DFT results

Crystal  Symmetry  System  Theory  Remark  Result
ZrCrN₂  #187  -  SevenNet-0 (machine-learned potential)  not the ground state  Hill-averaged shear modulus GH 43.16 GPa; Hill Young's modulus EH 120.9 GPa; single-crystal elastic constant C11 228.7 GPa; single-crystal elastic constant C12 196.0 GPa; single-crystal elastic constant C13 140.4 GPa; single-crystal elastic constant C33 451.8 GPa
ordered AlP₀.₅As₀.₅  #160  under biaxial strain of -3% in the (0001) plane  GGA-PBEsol  without LO-TO splitting  highest Γ-point phonon frequency 439 cm^-1
ordered AlP₀.₂₅As₀.₅Sb₀.₂₅  #25  under uniaxial strain of -1% in the [001] direction  MACE-MPA-0 (machine-learned potential)  -  strain energy Es 0.449 meV atom⁻¹; uniaxial stress (tension positive) -0.589 GPa
Ta₄OsFe₂Ir  #166  under uniaxial strain of -3.6% in the [0001] direction, other dimensions fixed  PET-OMat-S (machine-learned potential)  -  strain energy Es 23.84 meV atom⁻¹; uniaxial stress (tension positive) -14.39 GPa